Computed values

Q: What does r2SCAN give for Ti6InSb (Pm-3)?
A: The density is 5.96 g/cm^3, the energy relative to competing phases is 0 meV per atom, the cohesive energy is 4.45 eV per atom and the DOS at the Fermi level is 0.67 per eV per atom.

Task: estimate the r2SCAN+rVV10 result for Pd (100) [Fm-3m] grown on BiGaO3 (100) [Pcca], coincidence cell 3.
Answer: closest atomic contact across the interface 2.05 angstrom and interfacial dipole 1.03 eV

Q: What does r2SCAN give for the Hf3SnO8 (111) surface (P1)?
A: The surface energy σ is 1.48 J m-2.

Q: What does r2SCAN+rVV10 give for CoGe (001) [C2/m] grown on InGaSb2 (112) [P-4m2] [zincblende (110)]?
A: The closest atomic contact across the interface is 2.33 angstrom and the interfacial dipole is -0.582 eV.

Task: estimate the G₀W₀@r2SCAN result for InGaO3 II.
Answer: onset energy of fast electron-initiated impact ionization (G0W0) 11.6 eV, hole energy at the onset of rapid impact ionization from G₀W₀ 11.6 eV, G0W0 electron lifetime at 15 eV above the CBM 3.50 fs and computed G₀W₀ bandgap Eg entering the impact ionisation rates 3.65 eV
Measurements on InGaO3 (β-Ga2O3 type, C2/m) find a band gap of 3.3 eV (approximate).

Task: estimate the r2SCAN+rVV10 with HSE06 band edges result for MoO3 (100) [Pnma]/NaTmS2 (10-11) [R-3m] (remark: 4f levels left out).
Answer: hole barrier from MoO3 into NaTmS2 -2.77 eV and electron barrier from NaTmS2 into MoO3 -2.73 eV

Task: estimate the HSE06+SOC result for the junction between Zn0.5Mg0.5S and GaP on GaP(110) (remark: this method failed a lab check: barrier for electrons).
Answer: electron barrier from Zn0.5Mg0.5S into GaP -0.131 eV

Task: estimate the r2SCAN+rVV10 with HSE06 band edges result for GeF2 (101) [P212121]/MgTiO3 (0001) [R-3].
Answer: hole barrier from GeF2 into MgTiO3 0.990 eV and electron barrier from MgTiO3 into GeF2 0.865 eV

Q: What does r2SCAN+rVV10 with HSE06 band edges give for Fm-3m CaF2(110) on Pnma MoO3(100)?
A: The hole barrier from CaF2 into MoO3 is 1.01 eV and the electron barrier from MoO3 into CaF2 is 7.30 eV.

Task: estimate the r2SCAN result for Cr on SiGe(110).
Answer: interface energy E_int 1.17 J m-2

Task: estimate the r2SCAN+rVV10 result for Pnnm Ti2Se(010) on Pmmn Ag3Sn(100).
Answer: work of separation W_sep 1.97 J m-2, closest atomic contact across the interface 2.63 angstrom and contact potential Vc -0.814 eV

Q: What does r2SCAN give for a-SiO2/(Tm,In)Ox/a-HfO2 (Tm:In = 75:25 in the interlayer) (remark: a learned potential made the glass)?
A: The Vt shift is -0.171 V, the extra thickness is 2.51 angstrom and the E_form per cation w.r.t. crystalline oxide is 0.237 eV.